Computed values

DFT-LDA run on RbAgAlF6 in C2 finished: DOS near EF (about ±0.2 eV) = 0.897 states/eV per atom
revTPSS run on ScZr3Al2 in P-4m2 finished: DOS near EF (about ±0.2 eV) = 0.821 states/eV per atom
DFT-LDA run on rhombohedral Ga4AlNAs4 in R3m, rhombohedral finished: DOS near EF (about ±0.2 eV) = 0.070 states/eV per atom
DFT-LDA run on tetragonal Y3Au2Ga in P4/mmm, tetragonal, +1.5% [100] uniaxial strain, lateral dimensions fixed finished: DOS near EF (about ±0.2 eV) = 0.611 states/eV per atom, strain-induced change in total energy = 1.913 meV/atom, longitudinal stress in uniaxial tension (+) or compression (−) = 1.888 GPa
vdW-DF2 run on tetragonal ordered Zr0.5Hf0.5Ga3 in P4/mmm, tetragonal (remark: doubtful) finished: DOS near EF (about ±0.2 eV) = 0.474 states/eV per atom
BEEF-vdW run on tetragonal LaRu2Si2B in P4/mmm, tetragonal finished: DOS near EF (about ±0.2 eV) = 0.460 states/eV per atom
DFT (PBEsol) run on rhombohedral vanadium(III) sulfide (V2S3) in R-3c, rhombohedral finished: DOS near EF (about ±0.2 eV) = 0.495 states/eV per atom
r²SCAN+SOC run on Hf2TaN3 in Immm finished: DOS near EF (about ±0.2 eV) = 0.295 states/eV per atom
SCAN run on Al4N3Sb in Pmm2, on the lattice of Al4N3As finished: DOS near EF (about ±0.2 eV) = 0.108 states/eV per atom
DFT-LDA run on trigonal SrAlSi2 in P-3m1, trigonal, in the unit cell of LaAlSi2 (remark: doubtful) finished: DOS near EF (about ±0.2 eV) = 0.260 states/eV per atom
DFT (PBEsol) run on rhombohedral Sr2AuAl in R3m, rhombohedral, in the unit cell of Sr2PdAl finished: DOS near EF (about ±0.2 eV) = 0.953 states/eV per atom, average band velocity magnitude at EF = 3.268 10⁵ m/s, direction-averaged ωp = 3.547 eV, unscreened plasma energy in the basal plane = 3.870 eV, product of resistivity and electron mean free path, averaged over directions = 17.19 10⁻¹⁶ Ω m², basal-plane ρλ = 15.77 10⁻¹⁶ Ω m²
OFR2 run on hexagonal CaZnSn in P6_3mc, hexagonal, under 1 GPa pressure finished: DOS near EF (about ±0.2 eV) = 0.095 states/eV per atom
r²SCAN+SOC run on cubic Ra2LaMoO6 in Fm-3m, cubic, ε_biax = -1.5% in the (001) plane finished: DOS near EF (about ±0.2 eV) = 0.409 states/eV per atom, strain-induced change in total energy = 6.951 meV/atom, direction-averaged in-plane stress σip (positive for tension) = -4.655 GPa
DFT-LDA run on hexagonal YAlSi in P-6m2, hexagonal finished: DOS near EF (about ±0.2 eV) = 0.142 states/eV per atom
MS1 run on cubic AgSeF6 in Fm-3m, cubic, in the unit cell of AgTeF6 finished: DOS near EF (about ±0.2 eV) = 0.195 states/eV per atom
DFT-LDA run on 3R-tantalum disulfide, ε_biax = +2% in the (0001) plane finished: DOS near EF (about ±0.2 eV) = 0.852 states/eV per atom, average band velocity magnitude at EF = 2.443 10⁵ m/s